Computed values

formula	symmetry	system	theory	strain energy per atom [meV per atom]	mean in-plane stress (negative in compression) [GPa]
Co-Pd compound CoPd5	P-62m	under biaxial strain of +1.5% in the (10-10) plane	MEAM (force field)	6.661	5.060
MgZnTe2 (magnesium zinc telluride)	I-42d	under biaxial strain of +0.5% in the (110) plane	r2SCAN	0.369	0.376